| Crystal | Space group | Functional | ΔEf [eV atom⁻¹] |
|---|---|---|---|
| triclinic Tl2GaTiCl6 | P-1, No. 2 | r2SCAN+U+rVV10 | -1.38 |
| monoclinic Rb3Ba2PuO6 | C2/m, No. 12 | r2SCAN+U | -2.52 |
| orthorhombic Y3Os4Si12 | Cmce, No. 64 | DFT (r2SCAN) | -0.59 |
| monoclinic C12H13BrO3 | P2_1, No. 4 | r2SCAN+rVV10 | -0.23 |